Task: estimate the DFT (r2SCAN) result for an O atom (bonded to 1 In, 1 Ga and 1 Zn; 2.88 Å from the defect) at an O vacancy holding one H (charge -1; as H on metal; the missing O was bonded to 1 In, 1 Ga and 1 Zn; nearest metals Ga at 1.7 Å, Zn at 1.9 Å, Zn at 2.9 Å, In at 3.2 Å and In at 3.6 Å) in low-density amorphous InGaZnO$_4$ (5.24 g/cm³) (remark: not checked against measurements; a learned potential made the glass; it may ionize in a larger cell; metals trap two of the electrons, and in HSE06 such forms are almost never as stable as charge +1; without the cell's charged background, about 0.2 eV higher per unit of positive charge; with the core hole its sign may differ).
Answer: ΔE$_B$(O 1s, initial state) with respect to the pristine-film O average -0.08 eV and initial-state O 1s core-level binding energy shift relative to the same atom in the defect-free structure 0.08 eV